Simulation summary

BaPt5As (P4/mmm) by r²SCAN => calculated band gap 0.00 eV